Calculated properties

low-density amorphous InGaZnO4 (5.53 g/cm³), O atom (neighbours Ga at 1.80 Å (which has 4 O), Zn at 1.95 Å (4 O), In at 2.08 Å (3 O); 1.72 Å from the defect) at an O vacancy (charge 0; the missing O was bonded to 3 In and 1 Ga; nearest metals In at 2.2 Å, Ga at 2.2 Å, In at 2.4 Å, In at 2.8 Å and In at 3.0 Å) / DFT-r2SCAN (remark: not checked against measurements; a learned potential made the glass; with the core hole its sign may differ) / initial-state contribution to the O 1s binding energy shift from the average over O atoms in the defect-free film: 0.39 eV / initial-state O 1s core-level binding energy shift relative to the same atom in the defect-free structure: 0.78 eV
α-cristobalite SiO2(101) terminated by 4.9 non-geminal single silanol groups per nm², reaction O-AlEt2* → O-AlHEt* + CH2=CH2 (β-hydride elimination; following O-H* + AlEt3 → O-AlEt2* + C2H6; the grafted Al is bonded to one O and one OH of the surface), 1.63 nm² cell / ωB97M-V//r²SCAN+rVV10 with a CCSD(T) cluster correction (remark: not checked against measurements) / activation barrier: 2.24 eV / Eb,rev referenced to the adsorbed products: 0.79 eV